First-principles data

We ran HSE06 on Ge substituting for B (6-fold site) in alpha-B in R-3m (1 in 48) and found that its substitutional energy is 4.88 eV.
When a (100) slab of SrCrNiP2 in I-4m2 (film thickness 11.4 Å) is calculated with LDA, the mean density of states in a window of roughly ±0.2 eV centred on E_F is 0.590 states/eV per atom, the spin polarization near E_F is -8.72 % and the maximum site-projected spin moment is 2.863 μ_B.
We ran OFR2 on SrCu2O3 in Cmmm and found that its mean density of states in a window of roughly ±0.4 eV centred on E_F is 0.300 states/eV per atom.
When V_Al⁰ (site 1 of 2) in Ga3Al4P7 in R3 (pure-element reservoirs, 28-atom supercell) is calculated with HSE06 (remark: doubtful: it includes the strain energy of another functional's geometry), the formation enthalpy is 5.65 eV.